{"compound": "HfZr2TiSi4O16", "space_group": "No. 115", "method": "MN15-L", "optical absorption threshold at 10 per micron [eV]": 4.403, "reflectance R at λ = 589 nm [%]": 11.29, "index of refraction n for 589 nm light": 2.012, "imaginary refractive index (589 nm)": 0.000, "index of refraction n for 193 nm light": 2.349, "imaginary refractive index (193 nm)": 0.514}
{"compound": "Pb3SnS4", "space_group": "No. 25", "system": "neutral Pb-on-S antisite (PbS) (site 2 of 3), 32-atom cell, from the pure elements", "method": "DFT-r2SCAN", "remark": "doubtful", "defect formation energy [eV]": 2.57}
{"compound": "Y4PtZn2Al", "space_group": "No. 166", "method": "DFT-r2SCAN", "heat of formation [eV per atom]": -0.67}
{"compound": "MgSc2Si2", "space_group": "No. 127", "method": "PET-OMat-S (machine-learned potential)", "B_0 [GPa]": 87}
{"compound": "ScInW2O8", "space_group": "P-3m1", "method": "DFT-r2SCAN", "mean atomic volume [A^3/atom]": 18.0}
{"compound": "Ba2PbB6O12", "space_group": "No. 148", "system": "Sr-on-Ba substitution (SrBa), 1 in 4", "method": "DFT-HSE06", "remark": "doubtful: it includes the strain energy of another functional's geometry", "substitution energy E_sub [eV]": 0.18}
{"compound": "ZrIr(001)", "space_group": "No. 63", "system": "6.5 Å film", "method": "HISS", "E_vac − E_F [eV]": 4.33}
{"compound": "WPt12Cu3", "space_group": "P4/mmm", "system": "Ni substituting for Pt (site 5 of 5), 4.17% Ni", "method": "DFT-PBEsol", "N(E) within ~0.4 eV of E_F [states/eV per atom]": 0.889, "spin polarization P close to the Fermi level [%]": -3.03, "total magnetic moment per cell [μB]": 0.938, "largest atomic spin magnetic moment [μB]": 0.527}